First-principles data

We ran r²SCAN on HfO(SO4) (C2/c, no. 15) and found that its valence-band separation E_v1 − E_v2 is 0.07 eV.
When Na3Mg2PaTe6 (C2/m, no. 12) is calculated with r2SCAN+rVV10, the valence-band separation E_v1 − E_v2 is 0.08 eV.
When C17H15BrO3 (P-1) is calculated with r2SCAN+rVV10, the valence-band separation E_v1 − E_v2 is 0.19 eV.
We ran r2SCAN+rVV10 on CsRb2AlSb2 (Ibam, no. 72) and found that its valence-band separation E_v1 − E_v2 is 0.15 eV.
We ran r2SCAN+rVV10 on CsK2Bi2Br9 (P321, no. 150) and found that its valence-band separation E_v1 − E_v2 is 0.59 eV.
We ran r²SCAN on Rb3HTe2O8 (C2/m, no. 12) and found that its valence-band separation E_v1 − E_v2 is 0.04 eV.
When Cs4BeSb2 (R-3m, no. 166) is calculated with r2SCAN+rVV10, the valence-band separation E_v1 − E_v2 is 0.12 eV.
When C5H12Cl2N4OZn (P-1, no. 2) is calculated with r2SCAN+rVV10, the valence-band separation E_v1 − E_v2 is 0.01 eV.